Crystal	Case	Method	Mean bond length from Hf to the ligand's O [Å]	Mean bond length from Hf to hydroxide [Å]	Mean bond length from Hf to water [Å]	Number of hydrogen bonds donated to the outer waters	Number of hydrogen bonds accepted from the outer waters
[Hf(SO3)(OH)2(H2O)3]⁰(aq)	pentagonal bipyramidal, singlet, ligand bound by 2 O; ligand, in any protonation state: sulfite	B3LYP-D4/C-PCM with 12 explicit outer waters	2.247	2.040	2.248	6	7